Computed values

- clean ruthenium (0001) surface, ordered monolayer of the phosphonic acid C12H27O3P (R-PO(OH)2 → RPO3* + H2, R = dodecyl), 3.17 molecules per nm², 1 per cell: BEEF-vdW on rev-vdW-DF2 geometries (remark: this kind of calculation missed its lab check; such changes were mostly too negative) change in work function on coating -0.77 eV
- bare monoclinic HfO2(001), ordered monolayer of the phosphonic acid C10H6F17O3P (R-PO(OH)2 → RPO3H* + H*, R = 1H,1H,2H,2H-perfluorodecyl, H* on a surface anion), 3.79 molecules per nm², 1 per cell: BEEF-vdW on rev-vdW-DF2 geometries (remark: this kind of calculation missed its lab check; such changes were mostly too negative; includes a rearrangement of the surface) change in work function on coating (the step in the vacuum level, with no band bending) 0.20 eV
- clean copper (100) surface, ordered monolayer of the phosphonic acid C18H39O3P (R-PO(OH)2 → RPO3* + H2, R = octadecyl), 4.51 molecules per nm², 2 per cell: optB88-vdW on rev-vdW-DF2 geometries (remark: this kind of calculation missed its lab check; such changes were mostly too negative; noisy by about 0.05 eV) change in work function on coating 0.02 eV
- bare Cu2O(111), ordered monolayer of the alcohol C18H38O (R-OH → RO* + H*, R = octadecyl, H* on a surface anion), 4.84 molecules per nm², 3 per cell: optB88-vdW on rev-vdW-DF2 geometries (remark: this kind of calculation missed its lab check; such changes were mostly too negative; a non-stoichiometric surface may be more stable; not every molecule is bonded to the surface; protons moved, so the layer isn't quite the equation's product; includes a rearrangement of the surface) change in work function on coating (the step in the vacuum level, with no band bending) -2.06 eV
- clean gold (111) surface, ordered monolayer of the carboxylic acid C5H10O2 (R-COOH → RCOO* + ½ H2, R = butyl), 4.58 molecules per nm², 1 per cell: optB88-vdW on rev-vdW-DF2 geometries (remark: this kind of calculation missed its lab check; such changes were mostly too negative; noisy by about 0.05 eV; without the herringbone reconstruction) change in work function on coating -0.84 eV
- bare Mo(110), ordered monolayer of the amine C4H11N (R-NH2 → RNH2*, R = butyl), 3.58 molecules per nm², 1 per cell: rev-vdW-DF2 (remark: this kind of calculation missed its lab check; such changes were mostly too negative) change in work function on coating -2.36 eV
- bare Rh(111), ordered monolayer of the thiol C18H38S (R-SH → RS* + ½ H2, R = octadecyl), 4.02 molecules per nm², 1 per cell: optB88-vdW on rev-vdW-DF2 geometries (remark: this kind of calculation missed its lab check; such changes were mostly too negative; noisy by about 0.05 eV) change in work function on coating -1.59 eV
- clean tungsten (110) surface, ordered monolayer of the thiol C2H6S (R-SH → RS* + ½ H2, R = ethyl), 4.04 molecules per nm², 2 per cell: optB88-vdW on rev-vdW-DF2 geometries (remark: this kind of calculation missed its lab check; such changes were mostly too negative; noisy by about 0.05 eV) change in work function on coating -2.04 eV
- OH-covered (0001) face of α-Al2O3 bearing 15.3 bridging OH groups per square nanometre, ordered monolayer of the aminosilane C12H29NSi (O-H* + R-SiMe2(NMe2) → O-SiMe2R* + HNMe2, R = octyl), 2.04 molecules per nm², 2 per cell: BEEF-vdW on rev-vdW-DF2 geometries (remark: this kind of calculation missed its lab check; such changes were mostly too negative) change in work function on coating (the step in the vacuum level, with no band bending) 0.63 eV
- pristine (100) face of TiN, ordered monolayer of the amine C6H7N (R-NH2 → RNH2*, R = phenyl), 3.74 molecules per nm², 1 per cell: optB88-vdW on rev-vdW-DF2 geometries (remark: this kind of calculation missed its lab check; such changes were mostly too negative; noisy by about 0.05 eV) change in work function on coating -1.02 eV
- clean monoclinic WO3(001), ordered monolayer of the phosphonic acid C8H19O3P (R-PO(OH)2 → RPO3H* + H*, R = octyl, H* on a surface anion), 1.84 molecules per nm², 1 per cell: optB88-vdW on rev-vdW-DF2 geometries (remark: this kind of calculation missed its lab check; such changes were mostly too negative; protons moved, so the layer isn't quite the equation's product) change in work function on coating (the step in the vacuum level, with no band bending) -1.26 eV
- α-cristobalite SiO2(101) with 4.9 single silanols per nm², ordered monolayer of the silanetriol C11H27NO3Si (O-H* + R-Si(OH)3 → O-Si(OH)2R* + H2O, R = 11-aminoundecyl), 2.45 molecules per nm², 1 per cell: rev-vdW-DF2 (remark: this kind of calculation missed its lab check; such changes were mostly too negative; the silanes aren't cross-linked) change in work function on coating (the step in the vacuum level, with no band bending) 0.61 eV
- clean cobalt (0001) surface, ordered monolayer of the amine C6H7N (R-NH2 → RNH2*, R = phenyl), 3.17 molecules per nm², 1 per cell: BEEF-vdW on rev-vdW-DF2 geometries (remark: this kind of calculation missed its lab check; such changes were mostly too negative) change in work function on coating -1.84 eV
- bare Ag(111), ordered monolayer of the carboxylic acid C9H18O2 (R-COOH → RCOO* + ½ H2, R = octyl), 5.56 molecules per nm², 2 per cell: rev-vdW-DF2 (remark: this kind of calculation missed its lab check; such changes were mostly too negative) change in work function on coating -0.33 eV
- bare anatase TiO2(101) slab, ordered monolayer of the thiol C10H5F17S (R-SH → RS* + H*, R = 1H,1H,2H,2H-perfluorodecyl, H* on a surface anion), 2.07 molecules per nm², 2 per cell: BEEF-vdW on rev-vdW-DF2 geometries (remark: this kind of calculation missed its lab check; such changes were mostly too negative; protons moved, so the layer isn't quite the equation's product) change in work function on coating (the step in the vacuum level, with no band bending) -0.24 eV